First-principles data

With HSE06, we obtain for MnCu2Ge [Cmcm] a heat of formation of -0.1 eV per atom.
With r²SCAN+SOC, we obtain for Sc6PtCu5 [Cmmm] (remark: doubtful: it includes the strain energy of another functional's geometry) a heat of formation of -0.5 eV per atom.
With r2SCAN, we obtain for ordered MgSe0.25Te0.75 [Amm2] a heat of formation of -1.1 eV per atom.
Calculations on Y4Ni3RuGa [Cm] with MACE-MPA-0 (machine-learned potential) yield a heat of formation of -0.5 eV per atom.
Calculations on CsIn3 [I-4m2] with LDA (remark: doubtful: it includes the strain energy of another functional's geometry) yield a heat of formation of -0.3 eV per atom.
Calculations on Ta2NbP [Cmcm] with r²SCAN+SOC (remark: doubtful: it includes the strain energy of another functional's geometry) yield a heat of formation of -0.7 eV per atom.
Calculations on Mg3Y3Pd2Au [P-62m] with r2SCAN yield a heat of formation of -0.7 eV per atom.
Calculations on a sheet of WReSeS3 with PET-OMat-S (machine-learned potential) yield a heat of formation of -0.6 eV per atom.
With r2SCAN, we obtain for Co2Cu4AgAl [Pmm2] a heat of formation of 0.1 eV per atom.
Calculations on Sr2SnS3 [C2/c] with PBEsol yield a heat of formation of -1.6 eV per atom.
With PBEsol, we obtain for MgLaCu2Al [I-4m2] a heat of formation of -0.2 eV per atom.
With r2SCAN, we obtain for In2Ga3As4Sb [I-4m2] a heat of formation of -0.3 eV per atom.
With BEEF-vdW, we obtain for CaCdPH [P63mc] (remark: doubtful: it includes the strain energy of another functional's geometry) a heat of formation of -0.5 eV per atom.
With PET-OMat-S (machine-learned potential), we obtain for Ni3Fe2Cu3 [Cmmm] a heat of formation of 0.1 eV per atom.
With HSE06, we obtain for Ca2MgTe3 [Immm] a heat of formation of -1.5 eV per atom.
Calculations on Tl3OAt [P63/mmc] with HSE06 yield a heat of formation of -0.7 eV per atom.
With PET-OMat-S+D3(BJ) (machine-learned potential), we obtain for In2Al2BAs3P2 [Cm] a heat of formation of -0.2 eV per atom.
With SevenNet-0 (machine-learned potential), we obtain for Ba8SrCa3N4Bi4 [I4/mmm] a heat of formation of -0.8 eV per atom.
With PBEsol, we obtain for PdSnF6 [P-31c] a heat of formation of -1.8 eV per atom.
Calculations on Pt3S3Te2Se [Cm] with rVV10 yield a heat of formation of -0.4 eV per atom.
Calculations on TiNb2C [Pmn21] with PET-MAD-S 1.6 (machine-learned potential) yield a heat of formation of -0.4 eV per atom.
Calculations on Ag2MnSnBr6 [R-3] with PBEsol yield a heat of formation of -0.7 eV per atom.
Calculations on ZrTa3Al2C2 [P3m1] with r2SCAN yield a heat of formation of -0.7 eV per atom.
With HSE06, we obtain for Rb2GeClI3 [Immm] a heat of formation of -1.2 eV per atom.
Calculations on Pt2NiCu3 [C2/m] with PET-OMat-S (machine-learned potential) yield a heat of formation of -0.1 eV per atom.
Calculations on W3Si5Ge [C2] with optB88-vdW yield a heat of formation of 0.0 eV per atom.
With LAK, we obtain for PbCGe2Si6 [Cm] (remark: doubtful: it includes the strain energy of another functional's geometry) a heat of formation of 0.4 eV per atom.
With r2SCAN, we obtain for Cu3AgV4O12 [Im-3] a heat of formation of -1.9 eV per atom.
With HSE06, we obtain for ScSbTe [Pnma] (remark: doubtful: it includes the strain energy of another functional's geometry) a heat of formation of -1.0 eV per atom.
Calculations on Pb2HgF6 [Immm] with r2SCAN yield a heat of formation of -2.2 eV per atom.
Calculations on Ru2IrCuAl2 [P4/mmm] with PET-MAD-S 1.6 (machine-learned potential) yield a heat of formation of -0.4 eV per atom.
Calculations on AgBi2Se3Cl [P21/m] with r2SCAN (remark: doubtful: it includes the strain energy of another functional's geometry) yield a heat of formation of -0.5 eV per atom.